First-principles data

| Crystal | Space group | Case | Theory | Result |
|---|---|---|---|---|
| 1T-niobium ditelluride | P-3m1 | -3% biaxial strain in the (0001) plane | vdW-DF-C09 | lowest optical phonon at the zone centre (negative if imaginary) 109.7 cm⁻¹ |
| CrSi2 | P6422 | +2.4% uniaxial strain along [0001] | r²SCAN | lowest optical phonon at the zone centre (negative if imaginary) 208.1 cm⁻¹ |
| cubic BaTiO3 | Pm-3m | -3% biaxial strain in the (001) plane | MACE-MPA-0 (machine-learned potential) | lowest optical phonon at the zone centre (negative if imaginary) -266.8 cm⁻¹ |
| CaAg$_{2}$O$_{2}$ | I4$_{1}$/amd | - | r²SCAN | lowest optical phonon at the zone centre (negative if imaginary) -133.7 cm⁻¹ |
| gallium antimonide | P6$_{3}$mc | on the lattice of InSb | GGA-PBE | lowest optical phonon at the zone centre (negative if imaginary) 48.83 cm⁻¹ |
| YAlBN$_{3}$ | P3m1 | - | r2SCAN+rVV10 | lowest optical phonon at the zone centre (negative if imaginary) -232.7 cm⁻¹ |
| HfZr | P-6m2 | +3% biaxial strain in the (0001) plane | GGA-PBEsol | lowest optical phonon at the zone centre (negative if imaginary) 87.25 cm⁻¹ |
| GaBN2 | R3m | at 5 GPa | r²SCAN | lowest optical phonon at the zone centre (negative if imaginary) 272.6 cm⁻¹ |
| hcp gold | P6$_{3}$/mmc | -1.6% biaxial strain in the (11-20) plane | PET-OMat-S (machine-learned potential) | lowest optical phonon at the zone centre (negative if imaginary) 36.96 cm⁻¹ |
| Fe$_{4}$RhCo$_{3}$ | P4/mmm | - | MACE-MPA-0 (machine-learned potential) | lowest optical phonon at the zone centre (negative if imaginary) 142.8 cm⁻¹ |
| InGa$_{5}$P$_{5}$As | P3m1 | -1% uniaxial strain along [0001] | GGA-PBE | lowest optical phonon at the zone centre (negative if imaginary) 41.92 cm⁻¹ |
| alpha-tin monoxide | P4/nmm | +0.8% uniaxial strain along [001] | LDA | lowest optical phonon at the zone centre (negative if imaginary) 115.0 cm⁻¹ |
| antifluorite potassium oxide | Fm-3m | +1.6% uniaxial strain along [111] | PET-OMAD-S (machine-learned potential) | lowest optical phonon at the zone centre (negative if imaginary) 152.4 cm⁻¹ |
| ordered W$_{0.5}$Mo$_{0.5}$S$_{1.5}$Se$_{0.5}$ | P3m1 | -3% biaxial strain in the (0001) plane | PBE+D3(BJ) | lowest optical phonon at the zone centre (negative if imaginary) 33.58 cm⁻¹; mean electronic relative permittivity 12.62; long-wavelength refractive index (mean over directions) 3.553 |
| half-Heusler NbCoSb | F-43m | - | r²SCAN | lowest optical phonon at the zone centre (negative if imaginary) 195.0 cm⁻¹ |
| CuAl | P-6m2 | -2.25% uniaxial strain along [0001] | r²SCAN | lowest optical phonon at the zone centre (negative if imaginary) 194.8 cm⁻¹ |